the reaction dmap* + N2H4* → Hdmap* + NH2NH* on Ni(111) (Hdmap: 1-dimethylamino-2-propanol, dmap: 1-dimethylamino-2-propoxide) was studied in harmonic transition-state theory on optB88-vdW//rev-vdW-DF2 (remark: the same calculation in rev-vdW-DF2 missed its lab check on barriers; the saddle is only one stage's, and another may be higher; DFT didn't follow the whole path), where its log10 of the forward rate constant in site⁻¹ s⁻¹ at 200 °C and unit coverages equals 6.4, its log10 of the forward rate constant in site⁻¹ s⁻¹ at 300 °C and unit coverages equals 7.6, its log10 of the forward rate constant in site⁻¹ s⁻¹ at 400 °C and unit coverages equals 8.4 and its log₁₀(k_−1/s⁻¹), reverse step, per site with θ = 1 for each reacting adsorbate, T = 300 °C equals 9.5.